LC-ωPBE-D3(BJ)/SMD//B3LYP-D4 predicts that Si–O bond scission in Si(OH)2F-OSi(OH)3, a molecular model of SiO2, via acidic hydrolysis with H3O⁺ in water (microsolvated by 4 extra waters, 1 mol/L etchant, associative route) (remark: this method missed its lab check; probably too high, as the hydronium must stay beside the bond) has a Gibbs energy barrier at 25 °C (largest rise from the reactants or any minimum reached first) of 67.7 kJ/mol and a log10 of the Eyring rate per bond in s⁻¹ (25 °C, 1 mol/L of etchant) of 0.9.

LC-ωPBE-D3(BJ)/SMD//B3LYP-D4 predicts that Al–Sb oxidation by Br2(aq) in AlSb modeled as the AlCl2(H2O)-SbH2 cluster (3 additional explicit water molecules, 1 M etchant, single-step oxidation) (remark: this method missed its lab check; rough, as its top isn't a saddle; the metal has fewer neighbors than in many solids, so may react far more easily than its film; the metal may hold too few waters; ωB97M-V's barriers on metals are below measured ones) has a Gibbs energy barrier at 25 °C (largest rise from the reactants or any minimum reached first) of 7.6 kJ/mol and a log10 of the Eyring rate per bond in s⁻¹ (25 °C, 1 mol/L of etchant) of 11.5.

LC-ωPBE-D3(BJ)/SMD//B3LYP-D4 gives the cleavage of the Ge-H bond of GeH2(GeH3)-H (a cluster model of germanium) by OH⁻ with N(CH3)4⁺ in aqueous solution (3 more waters included explicitly, 1 mol dm⁻³ etchant with its components already associated, proceeds directly with no adduct) (remark: this method missed its lab check; rough, as its top isn't a saddle; ωB97M-V's barriers for Ge and SiGe are far above those from measured etch rates) a Gibbs energy barrier at 25 °C (largest rise from the reactants or any minimum reached first) of 114.5 kJ/mol and a log10 of the Eyring rate per bond in s⁻¹ (25 °C, 1 mol/L of preassociated etchant) of -7.3.

DLPNO-CCSD(T)/CBS//B3LYP-D4 plus ωB97M-V/SMD solvation predicts that wet etching of the Si-C bond of SiF3-CH=CH2 by OH⁻ (cluster for a low-k film before or after plasma treatment) (3 additional explicit water molecules, 1 M etchant, associative pathway, not the lowest path found) (remark: this method missed its lab check; rough, as a constrained structure stands in for a saddle) has a Gibbs energy barrier at 25 °C (largest rise from the reactants or any minimum reached first) of 138.4 kJ/mol.

LC-ωPBE-D3(BJ)/SMD//B3LYP-D4 predicts that Si–O bond cleavage in the silicon oxynitride cluster model Si(OH)3-OSi(NH2)3 by F⁻ in aqueous solution (microsolvated by 3 extra waters, 1 mol/L etchant, associative route) (remark: this method missed its lab check) has a Gibbs energy barrier at 25 °C (largest rise from the reactants or any minimum reached first) of 67.3 kJ/mol and a log10 of the Eyring rate per bond in s⁻¹ (25 °C, 1 mol/L of etchant) of 1.0.

r²SCAN-D4/SMD//B3LYP-D4 gives the Ti–O bond-breaking step in the wet etching of TiO2 (modeled by the Ti(OH)3-OTi(OH)3 cluster) by aqueous HO2⁻ with retention of the etchant's O–O bond (1 M etchant, 3 more waters treated explicitly, bond from the metal to the incoming group forms first) (remark: this method missed its lab check; the metal has fewer neighbors than in many solids, so may react far more easily than its film; the metal may hold too few waters; ωB97M-V's barriers on metals are below measured ones; forms with a further bridge, which can be much lower, were left out) a Gibbs energy barrier at 25 °C (largest rise from the reactants or any minimum reached first) of 44.0 kJ/mol and a log10 of the Eyring rate per bond in s⁻¹ (25 °C, 1 mol/L of etchant) of 5.1.

PBE0-D3(BJ)/SMD//B3LYP-D4 predicts that the HF-mediated cleavage, with H3PO4, of the Si–O bond in the SiO_xN_y cluster Si(NH2)3–OSiH3 in aqueous solution (extra explicit H2O: 3, etchant: 1 mol/L, preassociated, mechanism: associative) (remark: this method missed its lab check; probably overstates the barrier, as another protonated group would leave first; a deeper minimum may come first, from which it would be higher) has a Gibbs energy barrier at 25 °C (largest rise from the reactants or any minimum reached first) of 95.7 kJ/mol and a log10 of the Eyring rate per bond in s⁻¹ (25 °C, 1 mol/L of preassociated etchant) of -4.0.

ωB97M-V/C-PCM//B3LYP-D4 predicts that the aqueous cleavage of the Si-N bond of SiF2-NH in the ring SiF2NH(SiH2NH)3 (a cluster model of silicon nitride) by OH⁻ (3 further explicit waters, etchant at 1 mol/L, a second alternative to the lowest path found, associative path) (remark: this method missed its lab check; ωB97M-V's Si-N barriers are far below those from measured etch rates) has a Gibbs energy barrier at 25 °C (largest rise from the reactants or any minimum reached first) of 64.8 kJ/mol.